We ran r²SCAN ΔSCF on interstitial Rh in α-Al2O3 (R-3c) (charge +3, atom: Rh with 6 O at 1.95 to 2.06 Å and 1 Al at 2.25 Å, part of the defect) (remark: such values missed their lab check, which had only other elements) and found that its core-level Rh 3d binding-energy shift (relative to Rh on Al's site at charge 0) is 1.81 eV, its initial-state part of the Rh 3d shift (relative to Rh on Al's site at charge 0) is 1.90 eV and its final-state (screening) part of the Rh 3d shift (relative to Rh on Al's site at charge 0) is -0.09 eV.